Simulation summary

Q: What does r²SCAN with HSE06 band edges give for Ru on CdTe(110) (remark: this method failed a lab check: a barrier's change between two contacts on one III–V crystal; this method failed a lab check: a barrier's change between two nitrides or other such compounds on Si or Ge)?
A: The n-type Schottky barrier is -0.03 eV and the p-type Schottky barrier is 1.27 eV.

Q: What does r²SCAN with HSE06 band edges give for a largely disordered HfV electrode on a-ZrO₂, with 7 interfacial O atoms per nm² (remark: a learned potential made the glass; doubtful)?
A: The p-type Schottky barrier is 4.183 eV.

Task: estimate the r²SCAN+rVV10 with HSE06 band edges result for monolayer MoSSe stacked on monolayer GaGeTe (remark: this method failed a lab check: barrier for holes).
Answer: VBM of GaGeTe relative to MoSSe 0.233 eV

Q: What does r²SCAN with HSE06 band edges give for the interface between AuIn₂ and Si (111) (remark: this method failed its lab check)?
A: The n-type Schottky barrier is 0.68 eV and the p-type Schottky barrier is 0.44 eV.